| formula | space group | case | functional | result |
|---|---|---|---|---|
| cesium copper zirconium telluride (Cs2Cu2ZrTe4) | C222 | -2.25% biaxial strain parallel to (001), zero out-of-plane strain | WC | strain energy E_s 7.295 meV per atom; mean in-plane stress σ_∥ (positive = tensile) -1.776 GPa |
| magnesium mercury sulfide (MgHg4S5) | P3m1 | -3% [1-100] uniaxial strain | MACE-MPA-0 (machine-learned potential) | strain energy E_s 2.987 meV per atom; σ (uniaxial, tension positive) -1.169 GPa |
| Ge2TeSe | P4/mmm | uniaxially strained by +1% along [110], zero transverse strain | LDA | strain energy E_s 1.237 meV per atom; σ (uniaxial, tension positive) 1.840 GPa |
| ZnTl3AsSe4 | P1 | +1% biaxial strain in the (001) plane, other dimensions held | PBEsol | strain energy E_s 1.049 meV per atom; mean in-plane stress σ_∥ (positive = tensile) 0.633 GPa |